Q: What does r2SCAN+SOC give for SnZn4Se5 in Imm2 (remark: doubtful: it includes the strain energy of another functional's geometry)?
A: The formation energy is -0.66 eV/atom.

Q: What does GGA-PBEsol give for LaAuZn2Ga in I4mm?
A: The formation energy is -0.55 eV/atom.

Q: What does r²SCAN give for rhombohedral F6 Ge1 Ni1 in R-3?
A: The formation energy is -2.52 eV/atom.

Task: estimate the GGA-PBEsol result for Mg2Y2Au2AgZn in P-4m2.
Answer: formation energy -0.57 eV/atom

Q: What does SevenNet-l3i5+D3(BJ) (machine-learned potential) give for monoclinic K1 O4 Pd2 Rb3 in Cm?
A: The formation energy is -1.04 eV/atom.

Q: What does GGA-PBEsol give for hexagonal B1 Ba1 Ca1 F1 O3 in P-6?
A: The formation energy is -3.11 eV/atom.

Q: What does r²SCAN give for Ca2AuAl7 in P4mm?
A: The formation energy is -0.40 eV/atom.

Q: What does SevenNet-0 (machine-learned potential) give for orthorhombic Ta1 Ti1 W1 in Amm2?
A: The formation energy is -0.17 eV/atom.